Simulation summary

Compound, Symmetry, System, Method, Magnetization M [Bohr magnetons per atom]
MnCoPd2Ni6, "C2, #5", -, BEEF-vdW, 0.95
(001) Na2IrO4 surface, "C2/m, #12", thickness t = 10.4 Å, r2SCAN, 0.14